Formula, Case, Functional, Remark, ΔBE(Ga 2p) vs. defect-free bulk [eV]
zinc-blende gallium monoarsenide, "(N_As–Si_Ga) defect complex, charge -1, atom: Ga with 1 N at 1.96 Å and 3 As at 2.44 to 2.54 Å, 2.0 Å from the defect", HSE06 ΔSCF on r2SCAN geometries, "such values missed their lab check, which had only other elements; one k-point can split like atoms by about 0.3 eV", -0.10